Computed values

compound & symmetry & system & functional & result \\
\hline
SnSb2Te4 & - & two-dimensional (2D) nanosheet & HSE06@PBE & electron affinity 4.17 eV \\
(11-20)-oriented VScC2 surface & R-3m & 6.1 Å thick film & WC & mean density of states in a window of roughly ±0.2 eV centred on E_F 0.249 states/eV per atom \\